EuS (europium sulfide) (Pm-3m) by r2SCAN+U, with Eu²⁺ and U = 5 eV -> Eg (r2SCAN+U, 4f electrons included) 0.50 eV
F6 Gd1 Rb3 (P21/c), U: 5, valence: 3 by r2SCAN+U, with Gd³⁺ and U = 5 eV -> Eg (r2SCAN+U, 4f electrons included) 6.97 eV